TaNb2W2 (Cmcm), dilute Cs solute by DFT (r2SCAN) → solution energy of Cs 7.13 eV, heat of solution of cesium at its solubility limit 7.13 eV, misfit volume of Cs 10.2 Å³